First-principles data

Crystal; Space group; Case; Method; Result
PtP2S6; R3, No. 146; T = 300 K; r2SCAN+rVV10; "median vg (heat carriers, lowest-κ direction) 1.8 km/s; median relaxation time τ of the heat carriers in the most thermally resistive direction 48 ps"
CsNaTiO3; Cmcm, No. 63; T = 300 K; r2SCAN; "median vg (heat carriers, lowest-κ direction) 1.8 km/s; median relaxation time τ of the heat carriers in the most thermally resistive direction 14 ps"
BaFeRhO6; P312, No. 149; T = 600 K; r2SCAN+U; "median vg (heat carriers, highest-κ direction) 2.1 km/s; median heat-carrier lifetime in the most thermally conductive direction 2.9 ps"
GeSiTe3; P-31m, No. 162; T = 600 K; r2SCAN+rVV10; "median vg (heat carriers, highest-κ direction) 1.4 km/s; median heat-carrier lifetime in the most thermally conductive direction 6.9 ps"
1T-SnSeS; -; T = 600 K; r2SCAN+rVV10; "median vg (heat carriers, lowest-κ direction) 1.4 km/s; median relaxation time τ of the heat carriers in the most thermally resistive direction 43 ps"
Ba2InO3Cl; P4/nmm; at 300 K; r2SCAN; "median vg (heat carriers, highest-κ direction) 1.9 km/s; median heat-carrier lifetime in the most thermally conductive direction 7.6 ps"
ZnAuF5; P-1; at 300 K; r2SCAN; "median vg (heat carriers, lowest-κ direction) 1.2 km/s; median relaxation time τ of the heat carriers in the most thermally resistive direction 4.9 ps"
Sr2BiGaS5; Cmc2_1, No. 36; T = 300 K; r2SCAN+rVV10; "median vg (heat carriers, highest-κ direction) 1.5 km/s; median heat-carrier lifetime in the most thermally conductive direction 7.1 ps"